Computed values

Compound  System  Functional  Remark  Result
bare, unpassivated (0001) surface of the α polymorph of Al2O3  Hf atom (in C9H24HfN3; bonded to 3 N, and to 3 O of the surface) of the adsorbed product of the step Hf(NEtMe)4 → Hf(NEtMe)3* + NEtMe*, surface coverage 0.73 nm⁻²  r2SCAN+rVV10  the product may have lower forms  shortest Hf–N bond length 2.00 Å; largest bond length d(Hf–N) 2.29 Å; minimum Hf–O bond distance to the substrate 2.14 Å; longest Hf–O bond length to the surface 2.28 Å; vertical position with respect to the top non-H surface atom prior to adsorption 1.6 Å
gaseous tetrakis(ethylmethylamido)hafnium (Hf(NEtMe)4)  Hf atom (bonded to 4 N), isolated molecule  r2SCAN+rVV10  -  shortest Hf–N bond length 2.03 Å; largest bond length d(Hf–N) 2.05 Å
adsorbate-free Rh(111)  Hf atom (bonded to 4 N, and to 3 Rh of the surface) of intact adsorbed Hf(NMe2)4, surface coverage 1.01 nm⁻²  r2SCAN+rVV10  -  shortest Hf–N bond length 2.08 Å; largest bond length d(Hf–N) 2.14 Å; minimum Hf–Rh bond distance to the substrate 2.76 Å; longest Hf–Rh bond length to the surface 2.82 Å; vertical position with respect to the top non-H surface atom prior to adsorption 2.5 Å
amorphous SiO2 with a surface OH density of 4.1 nm⁻²  Hf atom (in C16H41HfN4; bonded to 4 N, and to O of the surface) of reacted Hf(NEt2)4 (turned into C16H41HfN4 (with H from the slab, on O)), surface coverage 0.34 nm⁻²  r2SCAN+rVV10  one small patch, and a learned potential made the glass; the surface is metastable, as it has a lower form; other products may be lower  shortest Hf–N bond length 2.01 Å; largest bond length d(Hf–N) 2.45 Å; adsorbate–substrate bond distance d(Hf–O) 2.14 Å; vertical position with respect to the top non-H surface atom prior to adsorption 1.6 Å
bare monoclinic ZrO2(-111)  Hf atom (bonded to 4 N, and to 2 O of the surface) of intact adsorbed Hf(NMe2)4, coverage 0.75 per nm²  r2SCAN+rVV10  -  shortest Hf–N bond length 2.05 Å; largest bond length d(Hf–N) 2.28 Å; minimum Hf–O bond distance to the substrate 2.18 Å; longest Hf–O bond length to the surface 2.33 Å; vertical position with respect to the top non-H surface atom prior to adsorption 1.6 Å
bare TiN(100)  Hf atom (in C9H24HfN3; bonded to 3 N, and to N of the surface) of the adsorbed product of the step Hf(NEtMe)4 → Hf(NEtMe)3* + NEtMe*, coverage 0.86 per nm²  r2SCAN+rVV10  the product may have lower forms  shortest Hf–N bond length 2.04 Å; largest bond length d(Hf–N) 2.10 Å; adsorbate–substrate bond distance d(Hf–N) 2.07 Å; vertical position with respect to the top non-H surface atom prior to adsorption 2.2 Å
bare CoSi2(111) slab whose topmost trilayer is Si–Co–Si  Hf atom (bonded to 3 N and 5 C) of intact adsorbed HfCp(NMe2)3, surface coverage 0.91 nm⁻²  r2SCAN+rVV10  -  shortest Hf–N bond length 2.31 Å; largest bond length d(Hf–N) 2.33 Å; shortest Hf–C bond length 2.63 Å; largest bond length d(Hf–C) 2.71 Å; vertical position with respect to the top non-H surface atom prior to adsorption 2.2 Å
(10-10) surface of AlN with one NH2 group bound to each outermost aluminum atom and one hydrogen atom to each outermost nitrogen atom  Hf atom (in C9H24HfN3; bonded to 3 N, and to 2 N of the surface) of the adsorbed product of the step N-H* + Hf(NEtMe)4 → N-Hf(NEtMe)3* + HNEtMe, surface coverage 1.08 nm⁻²  r2SCAN+rVV10  the product may have lower forms  shortest Hf–N bond length 2.06 Å; largest bond length d(Hf–N) 2.13 Å; minimum Hf–N bond distance to the substrate 2.09 Å; longest Hf–N bond length to the surface 2.41 Å; vertical position with respect to the top non-H surface atom prior to adsorption 1.7 Å
adsorbate-free Mo(110)  Hf atom (bonded to 4 N, and to Mo of the surface) of intact adsorbed Hf(NMe2)4, surface coverage 0.89 nm⁻²  r2SCAN+rVV10  -  shortest Hf–N bond length 2.07 Å; largest bond length d(Hf–N) 2.18 Å; adsorbate–substrate bond distance d(Hf–Mo) 2.95 Å; vertical position with respect to the top non-H surface atom prior to adsorption 2.7 Å
hydroxylated monoclinic HfO2(-111), with 2.3 terminal OH and 2.3 bridging OH per nm²  Hf atom (in C6H17HfN2O; bonded to 2 N and O, and to 2 O of the surface) of the adsorbed product of the step O-Hf(NEtMe)3* + H2O → O-Hf(NEtMe)2(OH)* + HNEtMe (earlier: Hf(NEtMe)4 binds at O-H and loses NEtMe as HNEtMe), coverage 0.76 per nm²  r2SCAN+rVV10  the product may have lower forms  shortest Hf–N bond length 2.05 Å; largest bond length d(Hf–N) 2.16 Å; Hf-O bond distance 2.08 Å; minimum Hf–O bond distance to the substrate 1.90 Å; longest Hf–O bond length to the surface 2.18 Å; vertical position with respect to the top non-H surface atom prior to adsorption 0.8 Å
adsorbate-free Cu(111)  Hf atom (bonded to 3 N and 5 C) of intact adsorbed HfCp(NMe2)3, surface coverage 0.67 nm⁻²  r2SCAN+rVV10  -  shortest Hf–N bond length 2.12 Å; largest bond length d(Hf–N) 2.13 Å; shortest Hf–C bond length 2.55 Å; largest bond length d(Hf–C) 2.58 Å; vertical position with respect to the top non-H surface atom prior to adsorption 3.0 Å
hydrogen-passivated Ge(100)-2×1 surface with a single H on every dimer atom  Hf atom (in C9H24HfN3; bonded to 3 N, and to Ge of the surface) of the adsorbed product of the step Ge-H* + Hf(NEtMe)4 → Ge-Hf(NEtMe)3* + HNEtMe, surface coverage 0.78 nm⁻²  r2SCAN+rVV10  the product may have lower forms  shortest Hf–N bond length 2.00 Å; largest bond length d(Hf–N) 2.01 Å; adsorbate–substrate bond distance d(Hf–Ge) 2.79 Å; vertical position with respect to the top non-H surface atom prior to adsorption 2.8 Å
bare RuAl(110)  Hf atom (in C11H22HfN3; bonded to 3 N and C, and to Ru and Al of the surface) of reacted HfCp(NMe2)3 (split into C11H22HfN3 (on Al and Ru) and H (on Ru)), coverage 1.00 per nm²  r2SCAN+rVV10  other products may be lower  shortest Hf–N bond length 2.04 Å; largest bond length d(Hf–N) 2.18 Å; Hf-C bond distance 2.53 Å; adsorbate–substrate bond distance d(Hf–Ru) 2.76 Å; adsorbate–substrate bond distance d(Hf–Al) 3.27 Å; vertical position with respect to the top non-H surface atom prior to adsorption 2.7 Å
beta-Si3N4 (0001) (clean surface)  Hf atom (bonded to 4 N, and to 3 N of the surface) of intact adsorbed Hf(NMe2)4, surface coverage 0.67 nm⁻²  r2SCAN+rVV10  the surface is metastable, as it has a lower form; partly dissociated, with a bond stretched by over 18%  shortest Hf–N bond length 2.11 Å; largest bond length d(Hf–N) 2.48 Å; minimum Hf–N bond distance to the substrate 2.33 Å; longest Hf–N bond length to the surface 2.39 Å; vertical position with respect to the top non-H surface atom prior to adsorption 1.1 Å
wurtzite (B4) ZnO with a bare (10-10) surface  Hf atom (in C9H24HfN3; bonded to 3 N, and to 2 O of the surface) of the adsorbed product of the step Hf(NEtMe)4 → Hf(NEtMe)3* + NEtMe*, surface coverage 0.75 nm⁻²  r2SCAN+rVV10  the product may have lower forms  shortest Hf–N bond length 2.08 Å; largest bond length d(Hf–N) 2.28 Å; minimum Hf–O bond distance to the substrate 1.96 Å; longest Hf–O bond length to the surface 2.12 Å; vertical position with respect to the top non-H surface atom prior to adsorption 1.8 Å